Simulation summary

When a near-interface Si DB (back bonds to 2 Si + 1 O) in HfO2/SiO2/Si(001) model 2 (0.5 Å into the Si from interface 1, the upper (001) face of Si against SiO2, total charge +1, reaction: Si-H + H in a bond of the channel → bare Si + H2) is calculated with HISS (remark: one path at one site in one model; the same calculation in HSE06 missed its lab check), the barrier for the forward reaction is 1.34 eV, the reverse reaction barrier is 0.82 eV and the reaction energy is 0.52 eV.

When the gallium–thallium neutral-atom pair in isolation (lowest unrestricted SCF solution located) is calculated with scalar-relativistic r²SCAN, the 2M_S at R = 0.4 Å is 2, the 2M_S at R = 0.45 Å is 0.00, the 2M_S at R = 0.5 Å is 0.00, the 2M_S at R = 0.6 Å is 0.00, the 2M_S at R = 0.7 Å is 0.00 and the 2M_S at R = 0.8 Å is 0.00.

We ran PBEsol (partly with r²SCAN force constants) + T-matrix and Boltzmann transport on a Sb substitutional on C in 4H-SiC (4H structure, h site of the C sublattice, defect charge +1, 1 × 10^20 defects per cm³, scattering by free carriers omitted, mean over directions) (remark: the same calculation in r2SCAN missed its lab check on dopants that give free carriers; the defect's scattering is probably a little low; from a small supercell, whose images affect the defect strongly) and found that its κ_lat at 300 K with boundary scattering (L = 20 nm) is 23.5 W m-1 K-1, its κ_lat at 300 K with boundary scattering (L = 100 nm) is 47.8 W m-1 K-1 and its κ_lat at 300 K with boundary scattering (L = 1000 nm) is 75.3 W m-1 K-1.

When an O atom (bonded to 2 In, 1 Ga and 1 Zn; to 1 In, 1 Ga and 1 Zn without the defect; 3.60 Å from the defect) at an O vacancy holding one H (charge +1; as H on metal; the missing O was bonded to 1 In, 1 Ga and 2 Zn; nearest metals Ga at 2.0 Å, Zn at 2.2 Å, Zn at 2.4 Å, In at 3.0 Å and Ga at 3.1 Å) in InGaZnO4 with an amorphous structure is calculated with LAK on r²SCAN geometries (remark: such values missed their lab check; a learned potential made the glass; the sign means little, as η is near 1), the oxygen-17 quadrupolar coupling C_Q is -2.42 MHz.

We ran a collision-limit estimate on r²SCAN-D4//PBE0-D3(BJ) on the gas-phase reaction Pb(NEtMe)2 → Pb(NEtMe) + NEtMe (remark: not checked against measurements) and found that its upper limit of log10 k∞ (k∞ in s⁻¹) at 200 °C is 1.2, its upper limit of log10 k∞ (k∞ in s⁻¹) at 300 °C is 4.5 and its upper limit of log10 k∞ (k∞ in s⁻¹) at 400 °C is 6.8.

When Ti on Hf's site next to a vacancy of O in monoclinic HfO2 (P21/c) (charge +1, spin 1/2, on the O site with 3 Hf at a mean 2.08 Å, about C1 symmetry, nucleus: O with 1 Ti at 2.02 Å and 3 Hf at 2.14 to 2.23 Å, 2.02 Å from the atom with the most spin) is calculated with HSE, the ¹⁷O HFC principal value Aii (lowest in magnitude) is 1.83 MHz, the principal component of A(¹⁷O) with the second-largest magnitude is 2.28 MHz, the principal component of A(¹⁷O) with the largest absolute value is -6.61 MHz and the A_iso^core(¹⁷O) is 0.75 MHz.

We ran HSE06 on r²SCAN+rVV10 geometries on wurtzite Al0.75Sc0.25N with Hf on 6.25% of the cation sites and compensating vacancies on 2.08% of the cation sites ((0001) film at -3% biaxial strain, one quasi-random Al32Sc12Hf3N48 cell) (remark: this method missed its lab check) and found that its calculated bandgap energy (counting any defect levels) is 3.51 eV.

When an O atom (of a hydroxyl; neighbours Zn at 2.03 Å (which has 5 O), In at 2.18 Å (6 O), In at 2.36 Å (6 O); H at 1.000 Å; 1.0 Å from the defect) at interstitial H (charge -1; as a hydroxyl; nearest metals Zn at 2.5 Å, In at 2.6 Å, In at 2.8 Å, In at 2.9 Å and In at 2.9 Å) in amorphous InZnO_x (In/Zn = 5/1) is calculated with LAK on r²SCAN geometries (remark: such values missed their lab check; a learned potential made the glass; it may ionize in a larger cell; metals trap two of the electrons, and in HSE06 such forms are almost never as stable as charge +1; includes a lasting rearrangement of the glass), the oxygen-17 quadrupolar coupling C_Q is -3.96 MHz and the quadrupolar asymmetry parameter ηQ is 0.54.

When the gas-phase reaction Be(NEtMe)2 → BeH(NEtMe) + MeN=CHMe is calculated with transition-state theory on PBE0-D3(BJ) (remark: not checked against measurements; the saddle lies below the separated products), the log10 of the high-pressure-limit unimolecular rate constant k∞ in s⁻¹ at 200 °C is -4.4, the log10 of the high-pressure-limit unimolecular rate constant k∞ in s⁻¹ at 300 °C is -1.3 and the log10 of the high-pressure-limit unimolecular rate constant k∞ in s⁻¹ at 400 °C is 0.9.

When the aqueous conversion of [CdCl(OH)(H2O)3] (distorted trigonal bipyramidal, singlet) to [CdCl(OH)(H2O)] (T-shaped, singlet) (balanced by liquid water) is calculated with LC-ωPBE-D3(BJ)/SMD//B3LYP-D4 with no outer waters (remark: not checked against measurements), the standard Gibbs energy change at 25 °C is 1.2 kJ mol⁻¹.

When the transition state for gas-phase ligand exchange between SiHCl3 and AlH3 to give SiH2Cl2 and AlH2Cl (on the singlet potential energy surface) is calculated with ωB97X-D3(BJ), the absolute value of the imaginary frequency is 234 cm-1 and the Hirshfeld fragment charge (first reactant) is 0.13 e.

We ran r²SCAN + T-matrix on a Ru substitutional on Si in zinc-blende GeSi (ordered cell, neutral defect) (remark: not checked against measurements; the real, disordered material conducts heat much less well) and found that its phonon-scattering resonance frequency f_res is 2.3 THz.

We ran r²SCAN on Ag at the Σ13 (510)[001] symmetric tilt grain boundary in fcc Cu (one solute atom per 0.98 nm²) (remark: not checked against measurements) and found that its ΔE_seg,FS from substitutional bulk Cu, solute in as-cleaved position, negative if bound is -0.73 eV.

When gaseous In(EtCp)Me⁻ (rearranged, anion of: (ethylcyclopentadienyl)(methyl)indium) is calculated with ωB97M-V//ωB97X-D3(BJ), the ground state multiplicity M is 1.

When the H-loss channel forming GeHBr⁻ in DEA to gaseous GeH2Br is calculated with B2GP-PLYP-D3(BJ)//ωB97X-D3(BJ) (remark: not checked against measurements), the 0 K thermochemical limit for the reaction is 0.52 eV.

When the etch reaction ZnCl2(s) + H(Me2amd)(g) → ZnCl(Me2amd)(g) + HCl(g) (Me2amd = N,N'-dimethylacetamidinate) of ZnCl2(s) (Pna21) is calculated with rev-vdW-DF2//r²SCAN+rVV10 (remark: only r2SCAN+rVV10 has a lab check's verdict), the overall reaction energy, normalised to the number of atoms removed is 1.81 eV.

When interstitial Pd in α-quartz SiO2 (P3221) is calculated with r²SCAN (remark: the spin is unsure; a lower state may be missing), the local magnetic moment on the Pd atom in charge state +1, within its PAW sphere is 0.84 μB and the local magnetic moment on the Pd atom in charge state -1, within its PAW sphere is 0.28 μB.

We ran r²SCAN+rVV10 on the ligand transfer F* + AlCl(CH3)2 → Cl* + AlF(CH3)2, which hands Cl to a top Ga atom (originally bonded to 6 F) on six-coordinated surface site of GaF3(01-12) (A = 2.01 nm² per surface cell) (remark: this method missed its lab check on barriers; a higher saddle may lie on the way; a lower path may exist) and found that its activation energy referenced to the starting configuration of the path is 0.99 eV, its energy of the transition state relative to the isolated reactants is -1.35 eV, its reverse barrier from the adsorbed products is 1.74 eV and its overall activation energy with desorption included, taken as the largest climb from any state to a later one is 2.66 eV.

We ran r²SCAN with semicore states on an O atom (bonded to 3 In and 1 Ga at 1.88 to 2.20 Å) in amorphous InGaO_x (In/Ga = 3/1) (defect-free quenched configuration #3) (remark: such values missed their lab check; a learned potential made the glass) and found that its oxygen-17 quadrupolar coupling C_Q is 2.93 MHz.

When a Cl atom (in ClGa; bonded to Ga) of reacted GaCl3 (split into ClGa (on Ru) and 2 × Cl (on Al and Ru)) on bare RuAl(110) surface (surface coverage 1.00 nm⁻²) is calculated with RPBE ΔSCF on r²SCAN+rVV10 geometries (remark: its lab check passed, but had no case like this; other products may be lower; a charge-transfer final state, so the main line may lie higher), the binding energy Eb of the chlorine 2p3/2 level with respect to the Fermi energy after calibration to one experimental line is 198.39 eV.

When MoO2Cl2_ads + BH2_ads → MoO2Cl_ads + BH2Cl_ads over Mo(321) is calculated with r²SCAN+rVV10//rev-vdW-DF2 (remark: the same calculation in rev-vdW-DF2 missed its lab check; only an estimate, as no saddle converged; further bonds break past the saddle), the activation energy relative to the separately adsorbed reactants is 1.72 eV.

We ran scalar-relativistic ωB97M-V on an isolated pair of neutral Si and Br atoms (lowest electronic state found, classical scattering by the repulsive part of the potential, by centre-of-mass energy) (remark: not checked against measurements) and found that its momentum-transfer cross section at 100 eV is 3.65 Å², its momentum-transfer cross section at 300 eV is 2.05 Å², its momentum-transfer cross section at 1000 eV is 1.02 Å² and its momentum-transfer cross section at 3000 eV is 0.469 Å².

When the gas-phase dissociative ionization e⁻ + CF3COMe → CH3C(O)CF2 + F⁺ + 2 e⁻ (parent molecule: 1,1,1-trifluoroacetone) is calculated with B2GP-PLYP-D3(BJ)//ωB97X-D3(BJ) (remark: this method's mean absolute error is over its lab check's limit), the 0 K thermochemical limit for the reaction is 22.28 eV.

We ran r²SCAN on a Zn atom (bonded to 4 O at 1.87 to 2.09 Å) in amorphous In-Ga-Zn oxide (In:Ga:Zn = 1:1:2) (defect-free, quenched sample 4) (remark: such values missed their lab check; a learned potential made the glass) and found that its nuclear quadrupole coupling constant C_Q of ⁶⁷Zn is -32.6 MHz and its quadrupolar asymmetry parameter ηQ is 0.15.